Simulation summary

Crystal  Space group  Theory  Result
Zr3RuCu  Cmcm  r²SCAN  Zr 4d electron count per atom (filled states) 3.1; centre of gravity of the occupied Zr 4d states with respect to the Fermi energy -2.01 eV; Ru 4d electron count per atom (filled states) 7.4; centre of gravity of the occupied Ru 4d states with respect to the Fermi energy -2.63 eV; Cu 3d electron count per atom (filled states) 9.7; centre of gravity of the occupied Cu 3d states with respect to the Fermi energy -3.47 eV
LaPd2ZnAl  I-4m2  r²SCAN  Zn 3d electron count per atom (filled states) 10; centre of gravity of the occupied Zn 3d states with respect to the Fermi energy -7.45 eV; Al 3p electron count per atom (filled states) 2.3; centre of gravity of the occupied Al 3p states with respect to the Fermi energy -3.09 eV
CsKC2  Pnma  r²SCAN  Cs 5p electron count per atom (filled states) 5.9; occupied Cs 5p band center relative to the valence band maximum -8.15 eV; K 3p electron count per atom (filled states) 6.0; occupied K 3p band center relative to the valence band maximum -13.02 eV; C 2p electron count per atom (filled states) 3.3; occupied C 2p band center relative to the valence band maximum -1.14 eV
Ca2MgPd5Zn2  P4/mbm  r²SCAN  Pd 4d electron count per atom (filled states) 9.6; centre of gravity of the occupied Pd 4d states with respect to the Fermi energy -2.97 eV; Zn 3d electron count per atom (filled states) 10; centre of gravity of the occupied Zn 3d states with respect to the Fermi energy -7.51 eV
RbNa2Sn2I7  Imm2  r²SCAN+rVV10  Rb 4p electron count per atom (filled states) 6.0; occupied Rb 4p band center relative to the valence band maximum -11.69 eV; Sn 5s electron count per atom (filled states) 1.9; occupied Sn 5s band center relative to the valence band maximum -6.14 eV; Sn 5p electron count per atom (filled states) 1.8; I 5p electron count per atom (filled states) 5.4
BaSrLaBiO6  P222  r²SCAN  Bi 6s electron count per atom (filled states) 1.0; occupied Bi 6s band center relative to the valence band maximum -7.81 eV; Bi 6p electron count per atom (filled states) 1.1; occupied Bi 6p band center relative to the valence band maximum -3.27 eV; O 2p electron count per atom (filled states) 5.0; occupied O 2p band center relative to the valence band maximum -1.23 eV
SrPt2In2  C2/m  r²SCAN  Pt 5d electron count per atom (filled states) 9.2; centre of gravity of the occupied Pt 5d states with respect to the Fermi energy -3.11 eV; In 5s electron count per atom (filled states) 1.3; centre of gravity of the occupied In 5s states with respect to the Fermi energy -5.91 eV; In 5p electron count per atom (filled states) 2.2; centre of gravity of the occupied In 5p states with respect to the Fermi energy -3.06 eV
HfNb11  Cmmm  r²SCAN  Hf 5d electron count per atom (filled states) 2.9; centre of gravity of the occupied Hf 5d states with respect to the Fermi energy -1.63 eV; Nb 4d electron count per atom (filled states) 4.2; centre of gravity of the occupied Nb 4d states with respect to the Fermi energy -1.65 eV
ordered Cu2Se2.5S0.5  Pmmn  r²SCAN  Cu 3d electron count per atom (filled states) 9.6; centre of gravity of the occupied Cu 3d states with respect to the Fermi energy -2.77 eV; Se 4p electron count per atom (filled states) 4.4; centre of gravity of the occupied Se 4p states with respect to the Fermi energy -3.62 eV; S 3p electron count per atom (filled states) 4.8; centre of gravity of the occupied S 3p states with respect to the Fermi energy -3.69 eV
C13H5Cl4N2S  P-1  r²SCAN+rVV10  C 2p electron count per atom (filled states) 2.6; occupied C 2p band center relative to the valence band maximum -5.78 eV; H 1s electron count per atom (filled states) 0.7; occupied H 1s band center relative to the valence band maximum -6.38 eV; N 2p electron count per atom (filled states) 3.4; occupied N 2p band center relative to the valence band maximum -4.16 eV
CsCrSnSe4  Pm  r²SCAN+rVV10  Sn 5p electron count per atom (filled states) 2.1; Se 4p electron count per atom (filled states) 4.7; occupied Se 4p band center relative to the valence band maximum -2.09 eV
NaVOF4·H2O  Pna21  r²SCAN  F 2p electron count per atom (filled states) 5.6; occupied F 2p band center relative to the valence band maximum -2.10 eV
LaMnGe2  P21/m  r²SCAN  Ge 4s electron count per atom (filled states) 1.4; centre of gravity of the occupied Ge 4s states with respect to the Fermi energy -8.88 eV; Ge 4p electron count per atom (filled states) 3.0; centre of gravity of the occupied Ge 4p states with respect to the Fermi energy -2.97 eV
Y3Mg3RhIrCu  P-6  r²SCAN  Cu 3d electron count per atom (filled states) 9.8; centre of gravity of the occupied Cu 3d states with respect to the Fermi energy -3.31 eV
Mg5MnO6  C2/m  r²SCAN+U  Mn 3d electron count per atom (filled states) 5.2; occupied Mn 3d band center relative to the valence band maximum -2.48 eV; O 2p electron count per atom (filled states) 5.5; occupied O 2p band center relative to the valence band maximum -3.68 eV
In2IrO6  P42/mnm  r²SCAN  In 5s electron count per atom (filled states) 0.5; occupied In 5s band center relative to the valence band maximum -5.38 eV; In 5p electron count per atom (filled states) 0.7; occupied In 5p band center relative to the valence band maximum -3.99 eV; Ir 5d electron count per atom (filled states) 6.1; occupied Ir 5d band center relative to the valence band maximum -4.62 eV
Y2Ni3IrGa4  P-4m2  r²SCAN  Y 4d electron count per atom (filled states) 2.0; centre of gravity of the occupied Y 4d states with respect to the Fermi energy -2.65 eV; Ni 3d electron count per atom (filled states) 8.9; centre of gravity of the occupied Ni 3d states with respect to the Fermi energy -1.91 eV; Ir 5d electron count per atom (filled states) 8.1; centre of gravity of the occupied Ir 5d states with respect to the Fermi energy -2.87 eV
La2YInO  P4/mmm  r²SCAN+rVV10  In 5s electron count per atom (filled states) 1.1; centre of gravity of the occupied In 5s states with respect to the Fermi energy -5.55 eV; In 5p electron count per atom (filled states) 2.2; centre of gravity of the occupied In 5p states with respect to the Fermi energy -1.61 eV; O 2p electron count per atom (filled states) 4.7; centre of gravity of the occupied O 2p states with respect to the Fermi energy -5.76 eV
PdSeBr3  C2/c  r²SCAN+rVV10  Pd 4d electron count per atom (filled states) 8.9; occupied Pd 4d band center relative to the valence band maximum -2.12 eV; Se 4p electron count per atom (filled states) 3.7; Br 4p electron count per atom (filled states) 5.3; occupied Br 4p band center relative to the valence band maximum -2.44 eV
RbPtWO6  Imma  r²SCAN  O 2p electron count per atom (filled states) 4.8; centre of gravity of the occupied O 2p states with respect to the Fermi energy -3.15 eV
YPdGa2  Cmcm  r²SCAN  Ga 4p electron count per atom (filled states) 2.2; centre of gravity of the occupied Ga 4p states with respect to the Fermi energy -2.85 eV
barium superoxide  P21/c  r²SCAN  Ba 5p electron count per atom (filled states) 6.0; occupied Ba 5p band center relative to the valence band maximum -11.81 eV; O 2p electron count per atom (filled states) 4.2; occupied O 2p band center relative to the valence band maximum -4.50 eV
C10H10F2S2  P-1  r²SCAN+rVV10  F 2p electron count per atom (filled states) 5.3; occupied F 2p band center relative to the valence band maximum -6.53 eV
Ti3SiCN  P-3m1  r²SCAN  Ti 3d electron count per atom (filled states) 2.8; centre of gravity of the occupied Ti 3d states with respect to the Fermi energy -3.05 eV; Si 3p electron count per atom (filled states) 2.9; centre of gravity of the occupied Si 3p states with respect to the Fermi energy -3.49 eV; C 2p electron count per atom (filled states) 3.3; centre of gravity of the occupied C 2p states with respect to the Fermi energy -3.45 eV